Simulation summary

β-NaS in P63/mmc, under biaxial strain of +3% in the (11-20) plane by GGA-PBE → computed band gap 1.1 eV
LaIn2SiGe in I4mm by GGA-PBE → density of states within about 0.2 eV of the Fermi level 0.541 states/eV per atom
rock-salt TiN by rSCAN → density of states within about 0.2 eV of the Fermi level 0.406 states/eV per atom, mean Fermi velocity 7.336 10⁵ m/s, shear modulus (Hill average) 200.5 GPa, Young's modulus (Hill average) 495.3 GPa, elastic constant C11 643.4 GPa, elastic constant C12 145.9 GPa; vs observed: shear modulus = 210 GPa (polycrystal, 298 K), Young's modulus = 350 GPa, C11 = 625 GPa (cubic), C12 = 165 GPa (cubic)
gamma-Mg2SiO4, +1.8% shear, axes [001] and [110] by HSE06+D3(BJ) → computed smallest direct gap 6.604 eV; vs observed: unstrained Mg2SiO4 (forsterite, Pnma): optical gap = 7.5 eV (single crystal, onset of absorption, possibly excitonic, band gap may be higher, optical transmission)